According to TM, NaLiCdO2 [P3m1] has an atomic volume of 12.4 Å³ per atom.
At the r2SCAN level, orthorhombic Au6CdAg intermetallic [Cmmm, No. 65] shows a density ρ of 16.41 g/cc, an avg. NN distance rNN of 2.915 Å, a unit cell dimension a of 5.829 Å, a b-axis lattice constant of 8.296 Å, a c-axis lattice parameter of 5.867 Å and a ⟨d⟩ from the Cd site to its 12 NNs of 2.929 Å.
At the PBEsol level, cubic Y2CuAu intermetallic [Fm-3m, No. 225] shows an atomic volume of 21.3 Å³ per atom.
At the EAM (force field) level, tetragonal Pd3FeAg2 intermetallic [P4/mmm, No. 123] (remark: doubtful: it relaxed to a cell whose proportions differ from the given one's by over 8%) shows an atomic volume of 14.9 Å³ per atom.
According to DD-r2SCANH, tetragonal InAg2BS4 [I-4, No. 82] has a theoretical lowest direct bandgap of 2.649 eV.
According to r2SCAN, monoclinic lithium lutetium bismuth telluride (Li2LuBiTe4) [P2/m, No. 10] has a lowest optical phonon frequency at Γ (imaginary shown as negative) of 34.05 cm^-1.
According to MACE-MPA-0 (machine-learned potential), cubic RuCuGaAl intermetallic [F-43m, No. 216] has a Voigt–Reuss–Hill shear modulus of 42.17 GPa, an E_VRH of 117.0 GPa, an elastic constant C11 of 194.8 GPa, an elastic constant C12 of 162.9 GPa, an elastic constant C44 of 78.95 GPa and a Voigt-Reuss-Hill Poisson ratio ν_VRH of 0.388.
According to WC, triclinic TiTa4Mo intermetallic [P-1, No. 2] has an electronic DOS in a window of about ±0.4 eV centered on the Fermi energy of 1.253 states/eV per atom.